DFT results

Calculations on Cu₃NiY₄Si₄ (space group #194) with r2SCAN, for the best-conducting or the mean polarisation (remark: above a zero of ε1 at 0.51 eV that is too damped to count) yield an E_pl of the lowest plasmon mode (best-conducting or average polarization) of 15.12 eV.
With r2SCAN, for the best-conducting or the mean polarisation, we obtain for AlY₂Ge₂ (space group #127) an E_pl of the lowest plasmon mode (best-conducting or average polarization) of 15.61 eV.